Calculations on the (011) surface of Mn3B4 (space group Immm) (ending in half a plane of Mn over Mn and B) with r2SCAN yield an E_vac − E_F of 3.84 eV.